First-principles data

According to harmonic transition-state theory on rev-vdW-DF2, the reaction Ru(CH2CCH2)* → Ru* + CH2CCH2* on Ru(0001) (remark: this method missed its lab check on barriers) has a 200 °C forward rate constant, log10(k/s⁻¹) of 10.4, a 300 °C forward rate constant, log10(k/s⁻¹) of 10.9, a 400 °C forward rate constant, log10(k/s⁻¹) of 11.3 and a log10(k$_{rev}$/s⁻¹) at 300 °C, per site at unit coverages of 10.0. According to harmonic transition-state theory on r2SCAN+rVV10//rev-vdW-DF2, the reaction CH3NH2* → CH3* + NH2* on Si-terminated NiSi2(111) (remark: the same calculation in rev-vdW-DF2 missed its lab check on barriers) has a 200 °C forward rate constant, log10(k/s⁻¹) of -6.2, a 300 °C forward rate constant, log10(k/s⁻¹) of -2.9, a 400 °C forward rate constant, log10(k/s⁻¹) of -0.5, a log10(k$_{rev}$/s⁻¹) at 300 °C, per site at unit coverages of -14.8 and a reactive sticking coefficient at 300 °C (log10) of -9.1. At the harmonic transition-state theory on RPBE//rev-vdW-DF2 level, the CH$_3$C(CH$_2$)NC* + O* → CH$_3$C(CH)NC* + OH* step on the (111) surface of Ni shows a log10 of the forward rate constant in s⁻¹ at 200 °C, per site at unit coverages of 5.7, a log10 of the forward rate constant in s⁻¹ at 300 °C, per site at unit coverages of 7.2, a log10 of the forward rate constant in s⁻¹ at 400 °C, per site at unit coverages of 8.2 and a log10(k$_{rev}$/s⁻¹) at 300 °C, per site at unit coverages of 5.5. According to harmonic transition-state theory on RPBE//rev-vdW-DF2, the reaction HCOOH* → HCOO* + H* on Rh(111) precovered with 6.0 Cl per nm² (1.01 nm² cell) (remark: the reactant is unbound in this method, so this means little) has a 200 °C forward rate constant, log10(k/s⁻¹) of 7.7, a 300 °C forward rate constant, log10(k/s⁻¹) of 8.6 and a 400 °C forward rate constant, log10(k/s⁻¹) of 9.3. According to harmonic transition-state theory on optB88-vdW//rev-vdW-DF2, the surface reaction SiH$_3$SiH$_2$_ads → SiH$_3$_ads + SiH$_2$_ads over Mo(111) (remark: the same calculation in rev-vdW-DF2 missed its lab check on barriers) has a 200 °C forward rate constant, log10(k/s⁻¹) of 10.8, a 300 °C forward rate constant, log10(k/s⁻¹) of 11.1, a 400 °C forward rate constant, log10(k/s⁻¹) of 11.3 and a log10(k$_{rev}$/s⁻¹) at 300 °C, per site at unit coverages of -3.6. According to harmonic transition-state theory on r2SCAN+rVV10//rev-vdW-DF2, the elementary step *CNH$_2$ → *CNH + *H on the Si/Ti-terminated (131) facet of TiSi$_2$ (C54 structure, a < b < c) (remark: the same calculation in rev-vdW-DF2 missed its lab check on barriers) has a 200 °C forward rate constant, log10(k/s⁻¹) of 0.7, a 300 °C forward rate constant, log10(k/s⁻¹) of 2.9, a 400 °C forward rate constant, log10(k/s⁻¹) of 4.5 and a log10(k$_{rev}$/s⁻¹) at 300 °C, per site at unit coverages of 4.0. According to harmonic transition-state theory on rev-vdW-DF2, the bond-breaking step that turns adsorbed CH$_4$ into adsorbed CH$_3$ plus hydrogen adatom on Al/Ni-terminated NiAl(110) (remark: this method missed its lab check on barriers) has a 200 °C forward rate constant, log10(k/s⁻¹) of -2.3, a 300 °C forward rate constant, log10(k/s⁻¹) of 0.0, a 400 °C forward rate constant, log10(k/s⁻¹) of 1.6, a log10(k$_{rev}$/s⁻¹) at 300 °C, per site at unit coverages of 6.8 and a reactive sticking coefficient at 300 °C (log10) of -11.7. According to harmonic transition-state theory on r2SCAN+rVV10//rev-vdW-DF2, the reaction SiHI$_2$(a) → SiI$_2$(a) + H(a) on IrSi(011), Si termination, b < a < c axis convention (remark: the same calculation in rev-vdW-DF2 missed its lab check on barriers) has a 200 °C forward rate constant, log10(k/s⁻¹) of 7.9, a 300 °C forward rate constant, log10(k/s⁻¹) of 8.8, a 400 °C forward rate constant, log10(k/s⁻¹) of 9.5 and a log10(k$_{rev}$/s⁻¹) at 300 °C, per site at unit coverages of 5.1.